r2SCAN meta-GGA predicts that double perovskite Ca₂CoTeO₆ (remark: doubtful: the cell isn't fully relaxed) has a formation energy from the elements of -2.15 eV atom⁻¹. GGA-PBEsol predicts that rubidium potassium gold arsenide (RbKAuAs) (space group Ama2) has a cell volume per atom of 30.3 Å3/atom. GGA-PBEsol gives the (110) surface of NpTe (space group Fm-3m) (4.3 Å film) a density of electronic states g(E) within roughly 0.2 eV on either side of the Fermi level of 4.066 states/eV per atom, a spin polarization near EF of 99.83 % and a largest local magnetic moment (spin contribution) of 4.142 μ_B. GGA-PBEsol gives Ga on the Zn site in CdZnSeTe (space group Pmn2₁) (substituted fraction x = 1/8) (remark: doubtful) a calculated largest gap near EF of 0.265 eV.